Simulation summary

Compound, Space group, System, Method, Mean NN distance [Å], Slab thickness d between the centres of the outermost atoms [Å], Minimum nearest-neighbour distance [Å]
CdZnSe2, P3m1, "(11-20) surface, 8.4 Å film", GGA-PBE, 2.489, 6.986, 2.406
Sn4Cu3Au(010) surface, C2/m, film thickness 6.4 Å, GGA-PBE, 2.636, 4.414, 2.514